Computed values

C46H44N6O2 in P-1 | rVV10 | ΔEf: -0.10 eV per atom
monoclinic Pb2S3 in P2_1/c, at 2 GPa | GGA-PBEsol | volume per atom: 24.6 Å³ per atom
monoclinic copper gallium ditelluride (CuGaTe2) in Pm | r²SCAN+D3(BJ) | volume per atom: 25.9 Å³ per atom
Nb2CrFe3 in P63/mmc, -1.2% uniaxial strain along [0001] | GGA-PBEsol | lattice parameter along the a axis: 4.812 angstrom | c: 7.530 angstrom | theoretical density: 8.916 g/cm³ | ⟨dNN⟩: 2.467 angstrom | smallest first-neighbour distance of chromium: 2.363 angstrom | maximum first-shell Cr–neighbour separation r_max: 2.363 angstrom
UIr3B2 in P6/mmm, +1.5% uniaxial strain along [0001], other dimensions held | GGA-PBEsol | net spin moment: 0.31 μ_B/atom
Co2PtNi8 in C2/m | PBEsol+DMFT | calculated band gap: 0.00 eV
HfNbCoGe2 in C2/m, -1% biaxial strain in the (001) plane | MACE-MPA-0 (machine-learned potential) | volume per atom: 15.7 Å³ per atom
tetragonal RuTa8 in I4/mmm, +1.5% biaxial strain in the (100) plane | PET-OMAD-S (machine-learned potential) | volume per atom: 17.3 Å³ per atom